When NiO (Fm-3m, cubic) (+2.4% biaxial (001) strain at constant perpendicular cell length) is calculated with LDA (VWN) (remark: not the ground state; doubtful), the electronic DOS in a window of about ±0.2 eV centered on the Fermi energy is 1.115 states/eV per atom, the average Fermi velocity is 3.434 10⁵ m/s and the highest spin moment of any atom is 0.627 μB. In experiments on unstrained NiO (rock salt, Fm-3m), the ordered moment is 2 μB (for Ni).

We ran DFT-PBEsol on NbTiGe₂ (R-3m, rhombohedral) and found that its electronic DOS in a window of about ±0.2 eV centered on the Fermi energy is 0.630 states/eV per atom, its average Fermi velocity is 3.461 10⁵ m/s, its isotropically averaged Drude plasma energy is 3.723 eV, its ħω_p,ab is 3.966 eV, its c-axis unscreened plasma energy is 3.182 eV and its directionally averaged resistivity–mean free path product is 13.55 10⁻¹⁶ Ω m².

When CuO (P4₂/mmc, tetragonal) is calculated with rSCAN, the electronic DOS in a window of about ±0.2 eV centered on the Fermi energy is 0.528 states/eV per atom and the average Fermi velocity is 3.111 10⁵ m/s.

When CaHfAs2 (R-3m) (-0.5% biaxial strain in the (0001) plane) is calculated with DFT-PBEsol, the electronic DOS in a window of about ±0.2 eV centered on the Fermi energy is 0.162 states/eV per atom, the average Fermi velocity is 6.502 10⁵ m/s, the E_strain is 0.498 meV atom⁻¹ and the ⟨σ∥⟩ (tension positive) is -0.693 GPa.

We ran DFT-r2SCAN on Ti₃TaSi₂Ge₂ (Pmmm, orthorhombic) (uniaxially strained by +4.5% along [010], zero transverse strain) and found that its electronic DOS in a window of about ±0.2 eV centered on the Fermi energy is 0.550 states/eV per atom, its E_strain is 14.80 meV atom⁻¹ and its uniaxial stress σ (positive in tension) is 6.633 GPa.

When BiCsO₃ (Pm-3m, cubic) (uniaxially strained by -2.4% along [001], zero transverse strain) is calculated with revPBE+D3(BJ) (remark: doubtful), the electronic DOS in a window of about ±0.2 eV centered on the Fermi energy is 0.545 states/eV per atom.

We ran DFT-r2SCAN on BaZrTe6 (Amm2) and found that its electronic DOS in a window of about ±0.2 eV centered on the Fermi energy is 0.357 states/eV per atom.

We ran DFT-r2SCAN on Mo₂WZrN₄ (P2/m, monoclinic) (uniaxially strained by +3% along [010], zero transverse strain) and found that its electronic DOS in a window of about ±0.2 eV centered on the Fermi energy is 0.459 states/eV per atom, its E_strain is 14.18 meV atom⁻¹ and its uniaxial stress σ (positive in tension) is 14.11 GPa.

We ran DFT (LDA) on TaHfS3Te (P3m1) (at 0.5 GPa) and found that its electronic DOS in a window of about ±0.2 eV centered on the Fermi energy is 0.498 states/eV per atom.

When Cu₂ThSi₂ (P4/nmm, tetragonal) is calculated with DFT-PBEsol, the electronic DOS in a window of about ±0.2 eV centered on the Fermi energy is 0.286 states/eV per atom, the isotropic shear modulus μ (Hill approximation) is 69.67 GPa, the E_Hill is 179.4 GPa, the c11 is 219.9 GPa, the c12 is 79.62 GPa and the c13 is 118.4 GPa.

We ran RPBE on Al₂NiRh (P4/mmm, tetragonal) (4.5 GPa) and found that its electronic DOS in a window of about ±0.2 eV centered on the Fermi energy is 0.425 states/eV per atom and its average Fermi velocity is 4.719 10⁵ m/s.

We ran DFT-PBE on SnCd₅ (R32, rhombohedral) and found that its electronic DOS in a window of about ±0.2 eV centered on the Fermi energy is 0.419 states/eV per atom.